Compound	System	Method	Remark	Adsorption energy (negative if bound) [eV]
InMe3 adsorbed on α-quartz SiO2(0001) with 9.7 geminal silanols per nm²	molecular adsorption, coverage 0.70 nm⁻²	r2SCAN+rVV10	this method missed its lab check	-0.79